Task: estimate the LDA result for a neutral Si-on-Pt antisite defect in cubic CoPtSi (F-43m) (24-atom cell).
Answer: density of states within about 0.4 eV of the Fermi level 0.433 states/eV per atom

Task: estimate the TM result for a neutral Ti-on-Cu antisite in Hf2TiCu4Si4 (C2/m) (33-atom cell).
Answer: density of states within about 0.4 eV of the Fermi level 0.446 states/eV per atom

Q: What does PBEsol give for tetragonal Ti16Al15Ge (I4/mmm)?
A: The density of states within about 0.4 eV of the Fermi level is 0.857 states/eV per atom.

Task: estimate the PBEsol result for a neutral Ni vacancy (site 2 of 2) in trigonal Pd2Ni2AgIn5 (P3m1) (30-atom cell).
Answer: density of states within about 0.4 eV of the Fermi level 0.426 states/eV per atom

Task: estimate the vdW-DF-cx result for tetragonal FeAuZn (P4/nmm).
Answer: density of states within about 0.4 eV of the Fermi level 0.573 states/eV per atom, spin polarisation near the Fermi level -35.36 % and largest spin moment on one atom 2.421 μB

Q: What does PBEsol give for a Cd-on-Ag substitution (next to 8 Ag and 4 Cu) in trigonal Ag5Cu4 (P31m) (20% Cd)?
A: The density of states within about 0.4 eV of the Fermi level is 0.282 states/eV per atom.

Q: What does SCAN+rVV10 give for a neutral Mg interstitial in Mg2Ag5Cu (Pbam) (32-atom cell)?
A: The density of states within about 0.4 eV of the Fermi level is 0.261 states/eV per atom.

Task: estimate the r²SCAN result for a neutral Cu vacancy (site 3 of 4) in triclinic AgCu3In (P-1) (30-atom cell).
Answer: density of states within about 0.4 eV of the Fermi level 0.296 states/eV per atom

Task: estimate the r2SCAN+rVV10 result for TaPd2 (Immm).
Answer: density of states within about 0.4 eV of the Fermi level 0.552 states/eV per atom

Q: What does SOGGA give for tetragonal Zr2AuZn (P4/mmm)?
A: The density of states within about 0.4 eV of the Fermi level is 0.965 states/eV per atom.

Q: What does LDA give for Pb substituting for Ga (site 2 of 2) in Sc9Ga3O2 (P-3m1) (1 in 6)?
A: The density of states within about 0.4 eV of the Fermi level is 0.882 states/eV per atom.

Task: estimate the HSE06 result for a neutral Y vacancy (7-fold site) in Y4Ir4Ga (C2/m) (27-atom cell).
Answer: density of states within about 0.4 eV of the Fermi level 0.382 states/eV per atom

Q: What does SOGGA give for Ti substituting for Zr in Hf4ZrCu (P4/mmm) (1 in 4)?
A: The density of states within about 0.4 eV of the Fermi level is 1.095 states/eV per atom.

Q: What does rVV10 give for a P-on-S substitution (site 1 of 4) in monoclinic W3SnS4Se4 (Pm) (1 in 8)?
A: The density of states within about 0.4 eV of the Fermi level is 0.348 states/eV per atom.

Task: estimate the r²SCAN result for W substituting for Cr in VCr2Mn3 (P4/mmm) (1 in 8).
Answer: density of states within about 0.4 eV of the Fermi level 1.169 states/eV per atom

Q: What does HSE06 give for eta-carbide-type Ti4Cu2O?
A: The density of states within about 0.4 eV of the Fermi level is 0.336 states/eV per atom, the spin polarisation near the Fermi level is -11.08 % and the largest spin moment on one atom is 0.489 μB.

Q: What does BEEF-vdW give for a B-on-C substitution in tetragonal MgLa2CoC (P4/mmm) (1 in 6)?
A: The density of states within about 0.4 eV of the Fermi level is 0.724 states/eV per atom.

Q: What does PBEsol give for tetragonal AgCu2MnSe4 (I-42m)?
A: The density of states within about 0.4 eV of the Fermi level is 0.519 states/eV per atom, the spin polarisation near the Fermi level is 45.93 %, the shear modulus (Hill average) is 11.65 GPa, the Young's modulus (Hill average) is 33.11 GPa, the elastic constant C11 is 86.31 GPa and the elastic constant C12 is 68.60 GPa.

Task: estimate the PBEsol result for a Ge-on-In substitution in trigonal Y6RuIn2 (P31m) (1 in 6).
Answer: density of states within about 0.4 eV of the Fermi level 1.067 states/eV per atom

Task: estimate the r²SCAN result for a B-on-C substitution (site 1 of 3) in hexagonal Ti2W2AlC3 (P6_3mc) (16.7% B).
Answer: density of states within about 0.4 eV of the Fermi level 0.242 states/eV per atom

Task: estimate the PBEsol result for a neutral As vacancy (site 3 of 3) in Ca2Pt3CuAs4 (P-4m2) (30-atom cell).
Answer: density of states within about 0.4 eV of the Fermi level 0.434 states/eV per atom

Q: What does r²SCAN give for Zr2Si (I4/mcm)?
A: The density of states within about 0.4 eV of the Fermi level is 0.517 states/eV per atom.

Q: What does HISS give for a neutral native Te interstitial in rhombohedral Y8As3Te4Se (R-3m) (32-atom cell)?
A: The density of states within about 0.4 eV of the Fermi level is 0.267 states/eV per atom.

Task: estimate the r²SCAN result for tetragonal CrNi5P (P4/mmm).
Answer: density of states within about 0.4 eV of the Fermi level 0.766 states/eV per atom, spin polarisation near the Fermi level 59.34 % and largest spin moment on one atom 2.846 μB